gaseous MoCl5(OMe2), name: pentachloro(dimethyl ether)molybdenum; ωB97X-D3(BJ); q_Hirshfeld(Mo) 0.66 e; minimum Hirshfeld atomic charge q(Cl) -0.21 e; most positive chlorine Hirshfeld atomic charge -0.12 e; Hirshfeld charge on the dimethyl ether ligand 0.17 e; Hirshfeld atomic spin population of molybdenum 0.79; least positive Hirshfeld spin population of any chlorine atom -0.01
gaseous Mo(NtBu)Me, name: (tert-butylimido)(methyl)molybdenum; ωB97X-D3(BJ); q_Hirshfeld(Mo) 0.48 e; sum of Hirshfeld atomic charges over the N-t-Bu ligand -0.23 e; Hirshfeld charge on the CH₃ ligand -0.26 e; Hirshfeld atomic spin population of molybdenum 3.00; Hirshfeld spin population of the tert-butylimido group -0.06; CH3 spin population (Hirshfeld) 0.07
gaseous MoCp(allyl), name: (allyl)(cyclopentadienyl)molybdenum; ωB97X-D3(BJ) (remark: a ground state's spin is unsure); q_Hirshfeld(Mo) 0.43 e; Hirshfeld fragment charge of Cp -0.09 e; net Hirshfeld charge on the allyl ligand -0.34 e; Hirshfeld atomic spin population of molybdenum 1.75; Hirshfeld spin population ρs(Cp) 0.20; Hirshfeld spin population on the allyl ligand 0.05
gaseous MoOI2⁺, doublet, cation of: diiodooxomolybdenum; ωB97X-D3(BJ); q_Hirshfeld(Mo) 0.81 e; q_Hirshfeld(O) -0.18 e; net charge on each I atom from Hirshfeld population analysis 0.18 e; Hirshfeld atomic spin population of molybdenum 0.90; Hirshfeld atomic spin population of oxygen -0.03; Hirshfeld spin population on each I atom 0.06
gaseous MoH2, name: molybdenum dihydride; ωB97X-D3(BJ); q_Hirshfeld(Mo) 0.34 e; net charge on each H atom from Hirshfeld population analysis -0.17 e; Hirshfeld atomic spin population of molybdenum 3.97; Hirshfeld spin population on each H atom 0.01
gaseous Mo(NtBu)2Me2, name: bis(tert-butylimido)dimethylmolybdenum; ωB97X-D3(BJ); q_Hirshfeld(Mo) 0.73 e; Hirshfeld charge on each tert-butylimido ligand -0.20 e; sum of Hirshfeld atomic charges within each CH3 ligand -0.16 e
gaseous Mo(allyl)3, name: tris(allyl)molybdenum; ωB97X-D3(BJ); q_Hirshfeld(Mo) 0.52 e; least positive Hirshfeld charge on one allyl ligand -0.21 e; most positive Hirshfeld charge on one allyl ligand -0.12 e; Hirshfeld atomic spin population of molybdenum 0.81; lowest Hirshfeld spin population on one allyl ligand 0.04; highest Hirshfeld spin population on one allyl ligand 0.1
gaseous Mo(OAc)3, name: tris(acetato)molybdenum; ωB97X-D3(BJ); q_Hirshfeld(Mo) 0.68 e; Hirshfeld charge on each acetato ligand -0.23 e; Hirshfeld atomic spin population of molybdenum 2.61; Hirshfeld spin population on each acetato ligand 0.13
gaseous MoCl5(SH)⁺, doublet, rearranged, cation of: pentachloro(sulfanyl)molybdenum; ωB97X-D3(BJ); q_Hirshfeld(Mo) 0.68 e; minimum Hirshfeld atomic charge q(Cl) -0.01 e; most positive chlorine Hirshfeld atomic charge 0.07 e; Hirshfeld atomic spin population of molybdenum 0.76; least positive Hirshfeld spin population of any chlorine atom 0.00; maximum Hirshfeld spin population on a single Cl atom 0.10
gaseous MoCl4(NMe2)⁺, singlet, cation of: tetrachloro(dimethylamido)molybdenum; ωB97X-D3(BJ); q_Hirshfeld(Mo) 0.80 e; minimum Hirshfeld atomic charge q(Cl) -0.10 e; most positive chlorine Hirshfeld atomic charge 0.00 e; Hirshfeld group charge q(NMe₂) 0.40 e
gaseous MoCl3(NCMe)2, name: bis(acetonitrile)trichloromolybdenum; ωB97X-D3(BJ); q_Hirshfeld(Mo) 0.49 e; net charge on each Cl atom from Hirshfeld population analysis -0.33 e; Hirshfeld charge on each acetonitrile ligand 0.25 e; Hirshfeld atomic spin population of molybdenum 2.37; least positive Hirshfeld spin population of any chlorine atom 0.11; maximum Hirshfeld spin population on a single Cl atom 0.16
gaseous MoCl(CO)4, name: tetracarbonylchloromolybdenum; ωB97X-D3(BJ); q_Hirshfeld(Mo) 0.36 e; q_Hirshfeld(Cl) -0.27 e; minimum Hirshfeld charge on a single CO ligand -0.06 e; Hirshfeld charge of the most positive CO ligand 0.04 e; Hirshfeld atomic spin population of molybdenum 0.59; Hirshfeld atomic spin population of chlorine 0.08